DFT results

a-HfO2 (F coverage: 6.7 nm⁻²), bis(ethylcyclopentadienyl)ruthenium adsorbed on a full inhibitor layer of aniline (bound by aniline → aniline*; 3.3 per nm²), 1.19 nm² surface unit cell, gas-phase pressure of 10 Pa by transition-state theory on optB88-vdW//r2SCAN+rVV10 (remark: not checked against measurements; one patch of a glass that a learned potential made; the slab has a lower form; with estimated vibrations) → log10 of the equilibrium fractional coverage by the intact molecule, ignoring reactions (250 °C) -4.8